Simulation summary

crystal; symmetry; functional; result
CsRu(PO4)2; P-3; r2SCANh; calculated bandgap energy 1.9 eV
LiEuCdGe; F-43m; DFT (r2SCAN); ΔH_f -0.3 eV atom⁻¹